Crystal & Space group & Case & Method & Activation energy for calcium vacancy hopping [eV] \\
\hline
orthorhombic Cr$_{2}$MnCaO$_{6}$ & Amm2 & ion: Ca, by: vacancy, directions: 1 & r2SCAN+U (on a learned potential's structures, which DFT didn't relax again where its forces were small, with any size correction from that potential's own relaxations) & 0.76 \\